Simulation summary

compound & symmetry & system & functional & calculated minimum direct energy gap [eV] \\
\hline
(11-20) trigonal Ga$_3$BN$_3$P surface & P3m1 & t$_{film}$ = 4.8 Å & HISS & 2.533 \\